We ran harmonic transition-state theory on RPBE//rev-vdW-DF2 on the formation of AlCl* and Cl* from AlCl2* on the Al/Co-terminated CoAl(110) slab with P preadsorbed at an areal density of 5.5 nm⁻² (surface cell area 0.91 nm²) (remark: the program warned about an electronic state; the saddle has no imaginary mode on a rigid slab; the surface itself rearranges) and found that its log10 of the forward rate constant in s⁻¹ at 200 °C is 1.6, its log10 of the forward rate constant in s⁻¹ at 300 °C is 3.5 and its log10 of the forward rate constant in s⁻¹ at 400 °C is 4.8.
We ran DFT-PBEsol on Zn diffusion along the coincidence interface of Ru(0001) with Si-terminated 3C-SiC(111) (periodic interface cell with 4:3 surface cells, 30° between the lattices, SiC strain 1.4% × 1.4%) (remark: the same calculation in r2SCAN missed its lab check; an idealized interface) and found that its Arrhenius activation energy for diffusion along [2-1-10], including any point-defect formation term is 3.64 eV, its Arrhenius activation energy for diffusion along [01-10], including any point-defect formation term is 3.64 eV, its activation energy difference relative to bulk diffusion, along the easiest direction is -1.35 eV and its activation energy in the easiest direction minus the bulk value, plus the segregation energy is -2.03 eV.
We ran DFT (r2SCAN) on Sb_Si in hexagonal Si3Ti5 [P63/mcm, no. 193] and found that its μ(Sb) is 0 μB, its V_rel is 9.2 Å3, its shortest antimony-titanium distance is 2.66 Å and its shortest antimony-silicon distance is 3.06 Å.
We ran CCSD(T)//ωB97X-D3(BJ) on the gas-phase dissociative ionization e⁻ + ZnMe(SiCl3) → Zn(SiCl3) + CH3⁺ + 2 e⁻ (remark: not checked against measurements) and found that its thermochemical threshold at 0 K is 12.93 eV.
When the band of the rock of NH2 bonded to Si (mixed with the Si-N stretch of NH2 bonded to Si; motion of the slab's own bonds; the lower in wavenumber of 2 such; one mode per cell) at the reacting site after the step N-H* + HfBr4 → N-HfBr3* + HBr on β-Si3N4(0001) with 6.0 NH2 and 6.0 NH per nm² (1.5 nm² cell) is calculated with r²SCAN+rVV10 (remark: not checked against measurements; the product may have lower forms; less sure, as it couples to atoms that were held), the infrared intensity per cell for polarization perpendicular to the surface is 7.4 km/mol.
We ran transition-state theory on r²SCAN+rVV10 with PBEsol's prefactor on a single Sn adatom at a close-packed step on vicinal V(110) (remark: this method missed its lab check on barriers; the search for paths was incomplete) and found that its k_edge per path for hopping along the step foot (T = 25 °C) is 4.1e+07 s⁻¹, its k_edge per path for hopping along the step foot (T = 100 °C) is 3.5e+08 s⁻¹, its k_edge per path for hopping along the step foot (T = 250 °C) is 4.1e+09 s⁻¹ and its k_edge per path for hopping along the step foot (T = 400 °C) is 1.6e+10 s⁻¹.
We ran HSE06 on r²SCAN geometries on Al-doped CdTe (F-43m, 4.5×10²⁰ cm⁻³, 3.12% of Cd sites substituted) (periodic dopant array, charge state q = 0, cell fixed to the undoped r2SCAN+rVV10 lattice, no SOC) (remark: this method missed its lab check) and found that its band-filling shift of the absorption edge for as many electrons in the rigid bands of the dopant-free host is 1.142 eV, its electron optical mass (pristine host, rigid-band model, same carrier concentration) is 0.342 m₀ and its unscreened ħω_p (undoped host, rigid bands, same electron concentration) is 1.35 eV.
When an O atom (bonded to 2 Ga and 1 Zn at 1.87 to 1.99 Å) (the lower in coupling of 2 such) in amorphous gallium zinc oxide with an atomic Ga:Zn ratio of 5:1 (defect-free, melt-quenched sample 7) is calculated with r²SCAN with semicore states (remark: such values missed their lab check; a learned potential made the glass), the NQCC C_Q for ¹⁷O is -4.02 MHz.
When the band of the antisymmetric Si-C stretch of CH3 bonded to Si (mixed with the rock of CH3 bonded to Si; 2 modes per cell) at the reacting site after the step N-H* + SiMe3(NMe2) → N-SiMe3* + HNMe2 on GaN(10-10) passivated with one NH2 group on every outermost Ga and one H atom on every outermost N (cell area 1.0 nm²) is calculated with r²SCAN+rVV10 (remark: not checked against measurements; the product may have lower forms), the infrared intensity per cell for polarization perpendicular to the surface is 1.6 km/mol.
We ran one-shot HSE06 on r²SCAN+rVV10 orbitals and geometries on a substrate-free ZrO2 film 6 cation layers thick, cut parallel to the (111) plane of the monoclinic P21/c crystal (adsorbate-free, 2 La substituted for Zr and 1 O removed per 49 Å² cell, La at the film center) (remark: not checked against measurements; the k-mesh can miss a band edge) and found that its ionization energy (IE) on the side with the higher vacuum energy is 7.84 eV, its depth of the valence band maximum below the lower of the two surface vacuum levels is 7.38 eV, its χ (face with higher E_vac) is 2.89 eV, its χ (surface with lower E_vac) is 2.43 eV and its computed energy gap (counting any surface states) is 4.95 eV.
We ran DFT (r2SCAN) on an H-occupied O vacancy in amorphous In-Ti oxide with In:Ti = 5:1 (q = +1, H bound to 3 In at 1.86/1.93/2.43 Å, closest H···O contact 2.45 Å) (remark: a learned potential made the glass; this method's wavenumbers just missed their lab check) and found that its highest harmonic vibrational frequency of H is 1547 cm⁻¹ and its QTAIM charge of H is -0.46 e.
We ran r²SCAN+rVV10 on the band of the C-C stretch of CH2 bonded to two C (mixed with the rock of CH2 bonded to two C; the 2nd highest in wavenumber of 4 such; one mode per cell) at the reacting site after the step O-H* + Ir(EtCp)(cod) → O-Ir(cod)* + EtCpH (cod = 1,5-cyclooctadiene) on α-cristobalite SiO2(101) with a single-silanol density of 4.9 nm⁻² (cell area 1.6 nm²) (remark: the product may have lower forms) and found that its average interatomic distance in the bonds that stretch is 1.528 Å, its longitudinal interatomic force constant (Cartesian IFC) of the bond is 17.2 eV/Å² and its proportion of the band due to the named motion is 28 %.